Computed values

Compound & Space group & System & Method & Remark & Result \\
\hline
cubic lanthanum(III) hydride & - & +0.5% uniaxial strain along [110] & PBE & without LO-TO splitting & maximum zone-center phonon frequency (no LO-TO splitting) 939 cm⁻¹ \\
indium aluminum gallium arsenide In3AlGaAs5 & Cm, no. 8 & +1% uniaxial strain along [010], other dimensions held & PBEsol & - & strain-induced change in total energy 0.860 meV per atom; uniaxial stress σ (positive in tension) 1.057 GPa \\
Sc2GaBN4 & Imm2, no. 44 & - & r²SCAN & - & D(E) averaged from about 0.4 eV below to about 0.4 eV above EF 0.102 states/eV per atom \\
CdHgSTe & P3m1 & -1.2% uniaxial strain along [0001] & MACE-MPA-0 (machine-learned potential) & - & mean atomic volume 31.5 A^3/atom \\
lithium lanthanum tantalum oxide LiLaTa2O6 & P4/mmm, no. 123 & - & SevenNet-l3i5 (machine-learned potential) & - & VRH shear modulus G 48.02 GPa; isotropic Young's modulus in the Voigt–Reuss–Hill (VRH) scheme 132.8 GPa; elastic modulus C11 350.2 GPa; elastic modulus C12 100.6 GPa; elastic modulus C13 104.2 GPa; elastic modulus C33 374.9 GPa \\
cubic PbTiO3 & Pm-3m & - & PBEsol & - & lowest optical-branch frequency at the BZ center (negative for an imaginary mode) -150.2 cm⁻¹ \\
Fe-Co-Ni compound FeCo4Ni & P3m1, no. 156 & -0.5% biaxial strain in the (0001) plane & SevenNet-0 (machine-learned potential) & - & strain-induced change in total energy 0.380 meV per atom; mean biaxial stress (tension positive) -1.186 GPa \\
W2S3Se & - & sheet & RPBE & doubtful & electron affinity χ 3.76 eV \\
Hg4Zn4S5Se3 & Cm, no. 8 & +1% uniaxial strain along [100] & PBEsol & - & mean atomic volume 23.5 A^3/atom \\
cubic BZO & - & +1% uniaxial strain along [111] & PBEsol & - & strain-induced change in total energy 0.996 meV per atom; uniaxial stress σ (positive in tension) 2.178 GPa \\
CoSb6Te2 & P-62m, no. 189 & - & rVV10 & - & computed band gap 0.00 eV \\
Ta-W-Mo compound TaW5Mo2 & Pm, no. 6 & - & rev-vdW-DF2 & doubtful: it includes the strain energy of another functional's geometry & formation energy -0.04 eV atom⁻¹ \\
In3AlO6 & Cm & - & r²SCAN+D3(BJ) & - & computed minimum direct band gap 1.962 eV \\
TiSi (titanium monosilicide) & Cmmm, no. 65 & - & RPBE & - & D(E) averaged from about 0.2 eV below to about 0.2 eV above EF 0.595 states/eV per atom \\
SnSSe & - & atomically thin sheet & PBEsol & - & average in-plane Young's modulus of the sheet 65.07 N/m \\
Nd2SbO2 & I4/mmm, no. 139 & -2% biaxial strain in the (110) plane & PBE & - & magnetization M 1.21 μB/atom \\